Calculated properties

When Sn₂In₃IrCa₃ in P6̄2m is calculated with DFT (r2SCAN), the interband contribution to ε2 at 0.5 eV is 12, the interband contribution to ε2 at 0.75 eV is 14, the interband contribution to ε2 at 1 eV is 18, the interband contribution to ε2 at 1.25 eV is 21, the interband contribution to ε2 at 1.5 eV is 28 and the interband contribution to ε2 at 2 eV is 21.
We ran r2SCAN+U on CoSr₃NaO₆ in R3̄c and found that its magnetic moment is 0.0 Bohr magnetons per atom.
We ran DFT (r2SCAN) on RbAgYF5 in C2/c and found that its F 2p orbital occupancy per atom is 5.7 and its fluorine 2p band centre (filled states only, valence band top at zero) is -3.37 eV.
We ran DFT (r2SCAN) on Sn₂Rh₂Sc in Pmmn and found that its second-order elastic constant C11 is 209 GPa, its second-order elastic constant C12 is 94.9 GPa, its second-order elastic constant C13 is 111 GPa, its second-order elastic constant C22 is 203 GPa, its second-order elastic constant C23 is 78.5 GPa and its second-order elastic constant C33 is 201 GPa.